First-principles data

* 3R-molybdenum disulfide, Si at an interstitial site (Si<sub>i</sub>): HSE06 nearest-neighbour distance d<sub>NN</sub> of Si (neighbour: S), charge 0 2.17 Å